Calculated properties

Compound & Space group & Case & Functional & Remark & Result \\
\hline
AlB3P2As2 & P3m1 & S substituting for P (site 1 of 2), 1 in 8 & r2SCAN meta-GGA & - & near-Fermi-level density of states (DOS, window half-width ≈ 0.4 eV) 0.140 states/eV per atom \\
tetragonal Ba$_{2}$As & I4/mmm, No. 139 & P-on-As substitution, 1 in every 10 substituted & DFT-LDA & - & near-Fermi-level density of states (DOS, window half-width ≈ 0.4 eV) 0.614 states/eV per atom \\
tetragonal yttrium dicarbide & - & Nb-on-Y substitution, 1 in every 8 substituted & DFT (PBEsol) & - & near-Fermi-level density of states (DOS, window half-width ≈ 0.4 eV) 0.264 states/eV per atom \\
cubic Sc$_{2}$IrCu & Fm$\bar{3}$m, No. 225 & - & DFT-LDA & - & near-Fermi-level density of states (DOS, window half-width ≈ 0.4 eV) 0.619 states/eV per atom \\
cubic Sr$_{4}$SbTe$_{3}$ & Pm$\bar{3}$m, No. 221 & - & DFT (PBEsol) & - & near-Fermi-level density of states (DOS, window half-width ≈ 0.4 eV) 0.497 states/eV per atom \\
hexagonal ZrRh$_{6}$Ge$_{4}$ & P$\bar{6}$m2, No. 187 & neutral Zr-on-Ge antisite (9-fold site), 33 atoms/cell & vdW-DF2 & - & near-Fermi-level density of states (DOS, window half-width ≈ 0.4 eV) 0.488 states/eV per atom \\
Hf4ZrC5 & I4/mmm & neutral Hf vacancy (site 2 of 2), 50-atom cell & HSE06 hybrid DFT & - & near-Fermi-level density of states (DOS, window half-width ≈ 0.4 eV) 0.169 states/eV per atom \\
tetragonal W$_{3}$Nb$_{3}$Pt$_{2}$ & P$\bar{4}$m2, No. 115 & - & r2SCAN meta-GGA & - & near-Fermi-level density of states (DOS, window half-width ≈ 0.4 eV) 0.988 states/eV per atom \\
FeAl6 & Cmcm & Ta substituting for Al (site 2 of 3), 1 in 24 & DFT (PBEsol) & - & near-Fermi-level density of states (DOS, window half-width ≈ 0.4 eV) 0.364 states/eV per atom \\
hexagonal IrAl$_{3}$ & P6$_{3}$/mmc, No. 194 & In-on-Ir substitution, 25% In-doped & PBEsol+SOC & - & near-Fermi-level density of states (DOS, window half-width ≈ 0.4 eV) 0.228 states/eV per atom \\
Ga3Al5N7As & Cm & Zn substituting for Ga (site 1 of 3), 1 in 6 & r2SCAN meta-GGA & - & near-Fermi-level density of states (DOS, window half-width ≈ 0.4 eV) 0.023 states/eV per atom \\
TiNiSnS$_{3}$ & - & two-dimensional crystal & mBEEF & - & near-Fermi-level density of states (DOS, window half-width ≈ 0.4 eV) 0.305 states/eV per atom \\
Ba7Al4Ge9 & Fmm2 & - & HSE06 hybrid DFT & - & near-Fermi-level density of states (DOS, window half-width ≈ 0.4 eV) 0.267 states/eV per atom \\
CaCu2AsP & P3m1 & - & vdW-DF3-opt1 & - & near-Fermi-level density of states (DOS, window half-width ≈ 0.4 eV) 0.594 states/eV per atom \\
TaWSe2Te2 & P3m1 & - & r2SCAN+rVV10 & - & near-Fermi-level density of states (DOS, window half-width ≈ 0.4 eV) 0.391 states/eV per atom \\
RbPdCuF5 & Imma & - & DFT (PBEsol) & - & near-Fermi-level density of states (DOS, window half-width ≈ 0.4 eV) 0.388 states/eV per atom; DOS spin polarization near E$_{F}$ -57.60 %; largest single-site spin moment (m$_{max}$) 0.580 μB \\
trigonal Hf$_{2}$Mo$_{2}$C$_{3}$Si & P3m1, No. 156 & - & HISS+SOC & - & near-Fermi-level density of states (DOS, window half-width ≈ 0.4 eV) 0.299 states/eV per atom \\
trigonal Y$_{3}$RuAl$_{3}$Sn$_{2}$ & P31m, No. 157 & neutral Y monovacancy, 27 atoms/cell & r2SCAN meta-GGA & - & near-Fermi-level density of states (DOS, window half-width ≈ 0.4 eV) 0.421 states/eV per atom \\
orthorhombic TaNb$_{2}$WP$_{4}$ & Pmm2, No. 25 & Hf-on-Nb substitution (site 2 of 2), 1 in every 8 substituted & r2SCAN meta-GGA & - & near-Fermi-level density of states (DOS, window half-width ≈ 0.4 eV) 0.299 states/eV per atom \\
Y5Ge3C & P63/mcm & As substituting for Ge, 1 in 12 & HSE06 hybrid DFT & - & near-Fermi-level density of states (DOS, window half-width ≈ 0.4 eV) 0.372 states/eV per atom \\
TaRhSi & Pnma & Nb substituting for Ta, 1 in 8 & r2SCAN+SOC & doubtful: the average over energy may be far from the value at the Fermi level itself, and can even change the other way & near-Fermi-level density of states (DOS, window half-width ≈ 0.4 eV) 0.311 states/eV per atom \\
orthorhombic Ta$_{5}$Ni & Cmmm, No. 65 & - & DFT (PBEsol) & - & near-Fermi-level density of states (DOS, window half-width ≈ 0.4 eV) 1.031 states/eV per atom \\
trigonal Sc$_{6}$IrSb$_{2}$ & P31m, No. 157 & - & rev-vdW-DF2 & - & near-Fermi-level density of states (DOS, window half-width ≈ 0.4 eV) 1.112 states/eV per atom \\
tetragonal La$_{2}$Ni$_{3}$GaGe$_{4}$ & P$\bar{4}$m2, No. 115 & neutral Ge-on-Ni antisite (4-fold site), 30 atoms/cell & HSE06 hybrid DFT & - & near-Fermi-level density of states (DOS, window half-width ≈ 0.4 eV) 0.268 states/eV per atom \\